* KFeSe2 in C2, neutral Se vacancy, 32-atom cell: r2SCAN avg. 1NN radial relaxation around the defect (+ outward, − inward) 0.368 Å, largest displacement of a host atom 0.397 Å
* alpha-quartz silica in P3$_{2}$21, neutral missing O atom (VO), 27-atom cell: PBE avg. 1NN radial relaxation around the defect (+ outward, − inward) -0.327 Å, largest displacement of a host atom 0.662 Å
* silver tin diselenide (AgSnSe$_{2}$) in R$\bar{3}$m, neutral missing Sn atom (VSn), 28-atom cell: PBE avg. 1NN radial relaxation around the defect (+ outward, − inward) 0.150 Å, largest displacement of a host atom 0.171 Å
* Sc$_{2}$YAlO$_{6}$ in Cm, neutral Al-on-Sc antisite (AlSc) (site 2 of 2), 30-atom cell: PBEsol avg. 1NN radial relaxation around the defect (+ outward, − inward) -0.077 Å, largest displacement of a host atom 0.513 Å
* Hf$_{2}$CN in C2/m, neutral missing Hf atom (VHf) (site 2 of 3), 24-atom cell: PBE avg. 1NN radial relaxation around the defect (+ outward, − inward) 0.096 Å, largest displacement of a host atom 0.151 Å
* W2MoSi6 in C2/m, neutral W vacancy, 27-atom cell: PBE avg. 1NN radial relaxation around the defect (+ outward, − inward) -0.058 Å, largest displacement of a host atom 0.076 Å
* Co$_{3}$Ni$_{3}$P$_{2}$As$_{4}$ in Cm, neutral Ni-on-As antisite (NiAs) (site 3 of 4), 24-atom cell: PBEsol avg. 1NN radial relaxation around the defect (+ outward, − inward) 0.193 Å, largest displacement of a host atom 0.680 Å
* boron subphosphide (B$_{6}$P) in R$\bar{3}$m, neutral missing P atom (VP), 28-atom cell: PBE avg. 1NN radial relaxation around the defect (+ outward, − inward) 0.037 Å, largest displacement of a host atom 0.050 Å